compound	case	method	remark	result
second transition state in the aqueous cleavage of the Si-O bond of Si(OH)3-OSi(OH)3 (a cluster model of SiO2) by F⁻ with NH4⁺	3 further explicit waters, etchant at 1 mol/L, its parts already together, associative path; at this point: Si-O breaks	ωB97M-V/SMD//B3LYP-D4	-	Si-O WBO (bond to leaving group) 0.20; intrinsic atomic orbital partial charge on the central silicon atom 1.94 e; q_IAO(leaving O) -1.06 e
HCl/In0.5Ga0.5As(110) adsorption system with a bare substrate	coverage 0.69 per nm², reacted: split into Cl (on In) and H (on As), 1 Cl-H bond opened	rev-vdW-DF2//r2SCAN+rVV10	the same calculation in r2SCAN+rVV10 missed its lab check; the alloy is an ordered stand-in; other products may be lower	reactive adsorption energy from the gas (negative if exothermic) -0.98 eV
Cl on W sites at the (211) twin boundary in C11b WSi2	solute swapped for a W atom 1.5 Å from the plane of the boundary, one per 0.85 nm² of boundary area	r2SCAN meta-GGA	not checked against measurements; the solute relaxes over 1 Å off that site	impurity segregation energy with respect to a substitutional lattice site in bulk WSi2 (negative if bound) -2.35 eV
oxygen-deficient ferroelectric o-phase Hf0.5Zr0.5O2 (Pca2_1), uncompensated, O-site vacancy fraction 1.56%	biaxially strained (0%) (111) film, one Hf16Zr16O63 special quasi-random supercell, monodomain state, direction 1 the long axis and direction 3 the polar axis, with P measured from fluorite	r2SCAN meta-GGA	not checked against measurements	substrate-clamped piezoelectric constant d33,f in the out-of-plane direction -2.67 pm/V
a-Al2O3 with OH coverage of 7.2 nm⁻²	surface O atom (bonded to H, and to Si of the adsorbate; donating an H bond to O; 0.1 Å below the adsorbate-free surface's top heavy atom) beside reacted SiBr4 (split into Br3HOSi (with OH from the slab, with no bond to the surface) and Br (on Al)), adsorbed at an areal density of 0.90/nm²	PBEsol ΔSCF on r2SCAN+rVV10 geometries	its lab check passed, but had no case like this; one small patch, and a learned potential made the glass; the surface is metastable, as it has a lower form; other products may be lower	O 1s binding energy (referenced to the vacuum level of the adsorbate-free surface, calibrated to one measured line) 537.03 eV; O 1s core-level shift with respect to the substrate line 0.99 eV
amorphous ternary oxide containing gallium and zinc in a mole ratio of 5 to 1	O atom (neighbours Ga at 1.84 Å (which has 4 O), Ga at 1.86 Å (4 O), Zn at 2.00 Å (4 O); H at 2.29 Å; 2.3 Å from the defect) at interstitial H (charge 0; as H on metal; nearest metals Zn at 1.9 Å, Ga at 2.2 Å, Ga at 2.8 Å, Ga at 2.9 Å and Ga at 3.0 Å)	HSE06 on r2SCAN geometries	a learned potential made the glass; this form is never the stable one in HSE06	one-third of the trace of the ¹⁷O hyperfine tensor -53.1 MHz; principal ¹⁷O HFCC (smallest in magnitude) -39.0 MHz; intermediate-magnitude ¹⁷O A-tensor principal component -39.1 MHz; principal value of A(¹⁷O) with the largest magnitude -81.3 MHz
CH3C(CH3)NCCH2* fragmentation step giving CH3C(CH3)NC* + CH2* on a NiSi(111) slab with an Ni/Si mixed termination	-	rev-vdW-DF2	this method missed its lab check	energy barrier for the surface reaction from the adsorbed initial state 0.76 eV
anatase (TiO2)	Fe incorporated on the Ti sublattice (FeTi), charge -2, spin 2, about D2d symmetry, nucleus: O with 2 Ti at 1.87 to 1.88 Å and 1 Fe at 2.11 Å, 2.11 Å from the atom with the most spin, mean of 2 alike	PBEsol on HSE06 geometries	-	¹⁷O isotropic hyperfine coupling constant -10.1 MHz; uniaxial hyperfine constant b of the oxygen-17 nucleus (A∥ = a + 2b) -2.51 MHz; quadrupolar coupling constant χ of oxygen-17 1.04 MHz; spin density integrated over the atom's Voronoi cell 0.104 electrons